Simulation summary

compound  symmetry  system  theory  remark  result
a-InGaZnO4 functionalized with OH at 6.9 groups/nm²  -  O atom (bonded to C and Al, and to Ga of the surface) of intact adsorbed AlMe2(OiPr), coverage = 0.86/nm2  HSE06 ΔSCF on r²SCAN+rVV10 geometries  not checked against measurements; one small patch, and a learned potential made the glass; the surface is metastable, as it has a lower form; a bond of the surface opens  ΔE_B(O 1s) relative to gas-phase Al(CH3)2(OiPr) (O bonded to C and Al) 0.07 eV
amorphous oxide with a metal composition of In:Ga:Zn = 1:3:6  -  O atom (of a hydroxyl; neighbours Zn at 1.92 Å (which has 4 O), Zn at 2.05 Å (3 O); H at 0.982 Å; 0.98 Å from the defect) at interstitial H (charge -1; as a hydroxyl; nearest metals Zn at 2.5 Å, Zn at 2.5 Å, Zn at 2.6 Å, Zn at 2.8 Å and Zn at 3.0 Å)  r²SCAN ΔSCF  a learned potential made the glass; it may ionize in a larger cell; metals trap two of the electrons, and in HSE06 such forms are almost never as stable as charge +1; without the cell's charged background, about 0.2 eV higher per unit of positive charge  O 1s BE shift vs. mean O BE of the defect-free film -0.05 eV
alpha-quartz SiO2  P3_221  native oxygen interstitial neighboring carbon at the silicon position, charge 0, atom: O with 1 C at 1.41 Å and 1 O at 1.46 Å, part of the defect  PBEsol ΔSCF on r²SCAN geometries  such values missed their lab check  O 1s BE shift vs. pristine crystal 1.56 eV
bare (010) surface of NiSi (space group Pnma, b < a and b < c)  -  O atom (in OH; bonded to H, and to Si of the surface; donating an H bond to O) of reacted EtCOOH (split into C3H5O (on Ni and Si) and OH (on Si)), coverage = 0.89/nm2  PBEsol ΔSCF on r²SCAN+rVV10 geometries  not checked against measurements; the thin slab distorts; the surface is metastable, as it has a lower form; other products may be lower  core-level O 1s binding-energy shift (relative to O bonded to H and C in gaseous EtCOOH, after adding the adsorbate-free surface's work function) -4.00 eV
amorphous InGaZn4O7 capped with amorphous HfO2  -  O atom (bonded to 3 Hf at 1.95 to 2.24 Å; 5.6 Å into the amorphous HfO2 from the interface) in a stack  r²SCAN ΔSCF on HSE06 geometries  atoms' shifts narrowly missed their lab check; one small model of the interface; includes this model's interface dipole  O 1s BE shift (reference: mean peak position inside the amorphous InGaZn4O7 film) -0.20 eV
p(2×1)-O/Mo(110) (0.5 ML, threefold hollow)  -  O atom (in CHO2; bonded to C, and to 2 Mo of the surface) of reacted HCOOH (split into CHO2 (on Mo) and H (on O)), coverage = 0.89/nm2  PBEsol ΔSCF on r²SCAN+rVV10 geometries  not checked against measurements; other products may be lower  ΔE_B(O 1s) relative to C-bonded O in HCOOH gas with the surface's pre-adsorption work function added -1.62 eV
amorphous Al2O3 on amorphous InGa3Zn2O8  -  O atom (bonded to 2 Al at 1.78 to 1.94 Å, 1 Zn at 1.99 Å and 1 Ga at 2.29 Å; 0.5 Å into the amorphous Al2O3 from the interface) in a stack  PBEsol ΔSCF on HSE06 geometries  atoms' shifts narrowly missed their lab check; one small model of the interface; includes this model's interface dipole  O 1s BE shift (reference: mean peak position inside the amorphous InGa3Zn2O8 film) 0.28 eV; O 1s BE shift due to initial-state effects, relative to the average BE inside the a-InGa3Zn2O8 layer -0.20 eV; final-state contribution to the O 1s core-level shift relative to the mean line inside the amorphous InGa3Zn2O8 0.48 eV
HfZrO4  Pc  sulfur at the oxygen position, polar orthorhombic phase, Hf and Zr in alternate (001) planes, charge +2, on the O site with 2 Hf at 2.04 to 2.13 Å and 1 Zr at 2.17 Å, atom: O with 1 S at 1.70 Å, 1 Hf at 2.09 Å and 1 Zr at 2.23 Å, 1.7 Å from the defect  PBEsol ΔSCF on r²SCAN geometries  such values missed their lab check  oxygen 1s core-electron binding energy minus its value at the same site in the defect-free lattice 2.29 eV; O 1s core-level binding energy shift relative to the average over O sites in the perfect crystal 2.06 eV
bixbyite In2O3  Ia-3  Ge on In's site, charge +1, on the In site with 6 O at 2.18 Å, atom: O with 1 Ge at 1.95 Å and 3 In at 2.20 to 2.29 Å, 2.0 Å from the defect  PBEsol ΔSCF on r²SCAN geometries  such values missed their lab check  O 1s BE shift vs. pristine crystal 0.55 eV
orthorhombic Hf0.5Zr0.5O2(100) on amorphous SiO2  -  O atom (bonded to 1 Zr at 1.94 Å and 1 Hf at 1.94 Å with an angle of 117°; 0.4 Å into the orthorhombic Hf0.5Zr0.5O2 from the interface) in a stack  PBEsol ΔSCF on HSE06 geometries  atoms' shifts narrowly missed their lab check; one small model of the interface; the alloy is an ordered stand-in  O 1s BE shift (vs. mean line inside orthorhombic Hf0.5Zr0.5O2) -0.69 eV; initial-state part of the O 1s shift (relative to the mean line inside the orthorhombic Hf0.5Zr0.5O2) -0.73 eV; final-state (screening) part of the O 1s shift (relative to the mean line inside the orthorhombic Hf0.5Zr0.5O2) 0.04 eV
beta-Ga2O3  -  native oxygen interstitial neighboring aluminum at the gallium position, charge 0, on the Ga site with 6 O at 1.94 to 2.07 Å and the O site with 3 Ga at 1.84 to 1.94 Å, atom: O with 1 O at 1.46 Å, 1 Al at 1.84 Å and 1 Ga at 1.87 Å, bonded to the defect's own O  HSE06 ΔSCF on r²SCAN geometries  such values missed their lab check  oxygen 1s core-electron binding energy minus its value at the same site in the defect-free lattice 1.95 eV; O 1s core-level binding energy shift relative to the average over O sites in the perfect crystal 1.72 eV
amorphous oxide with a metal composition of In:Ga:Zn = 5:1:6  -  O atom (neighbours Zn at 1.96 Å (which has 4 O), Zn at 2.02 Å (4 O), In at 2.09 Å (4 O), Zn at 2.10 Å (4 O); 2.3 Å from the defect) at an O vacancy (charge 0; the missing O was bonded to 2 In and 2 Zn; nearest metals Zn at 2.1 Å, In at 2.3 Å, Zn at 2.3 Å, In at 2.5 Å and Zn at 2.9 Å)  HSE06 ΔSCF on r²SCAN geometries  not checked against measurements; a learned potential made the glass; it may ionize in a larger cell  O 1s BE shift vs. mean O BE of the defect-free film 0.07 eV
Si(100)-(2×1):F with F–Si–Si–F dimers  -  O atom (in C2H4O2; bonded to H and C) of reacted acetic acid (inserted into a surface Si-Si bond), coverage = 0.85/nm2  PBEsol ΔSCF on r²SCAN+rVV10 geometries  not checked against measurements; other products may be lower  O 1s binding energy shift relative to O bonded to H and C in gas-phase AcOH -1.01 eV
amorphous InZnO_x (In/Zn = 1/3)  -  O atom (neighbours Zn at 1.97 Å (which has 5 O), Zn at 1.98 Å (4 O), Zn at 2.02 Å (5 O), In at 2.21 Å (6 O)), sample 1, generated by quenching, no defect introduced  HSE06 ΔSCF on r²SCAN geometries  not checked against measurements; a learned potential made the glass  O 1s BE shift vs. mean O BE of the defect-free film -0.34 eV
monoclinic HfO2(001) slab confined between the (001) faces of two Ti3AlC electrodes  -  added O atom (bonded to 1 Al at 1.83 Å and 4 Ti at 2.03 to 2.06 Å; 4.1 Å into the electrode from the electrode's outer plane) at interstitial O (4.1 Å into the electrode from the electrode's outer plane) in a stack  PBEsol ΔSCF on r²SCAN geometries  atoms' shifts narrowly missed their lab check; one small model of the interface; the stack's own moments are left out; the shift's zero is unsure by a few tenths of an eV; includes this model's interface dipole  ΔE_B(O 1s) with respect to the mean E_B 3 to 5.5 Å from the metal in monoclinic HfO2(001) without the defect 0.06 eV; frozen-orbital (initial-state) contribution to the O 1s BE shift relative to the mean line of defect-free monoclinic HfO2(001) at 3–5.5 Å from the metal 0.52 eV; final-state term of ΔE_B(O 1s) relative to the mean E_B at 3–5.5 Å from the metal in defect-free monoclinic HfO2(001) -0.46 eV
orthorhombic Hf0.5Zr0.5O2 between TiN(111) electrodes with 5.6 more O per nm²  -  O atom (bonded to 3 Ti at 2.19 to 2.21 Å and 2 Zr at 2.32 to 2.39 Å; 3.0 Å from the defect's centre; 1.4 Å outside the electrode's outer plane that the polarization points away from) at C on O's site (1.4 Å outside the electrode's outer plane that the polarization points away from) in a stack  PBEsol ΔSCF on r²SCAN geometries  atoms' shifts narrowly missed their lab check; one small model of the interface; the oxide has a head-to-head domain wall  O 1s chemical shift relative to the same atom in the absence of the defect -0.17 eV; initial-state contribution to the O 1s core-level shift relative to the same atom without the defect -0.11 eV; final-state term of ΔE_B(O 1s) relative to the same atom in the defect-free model -0.06 eV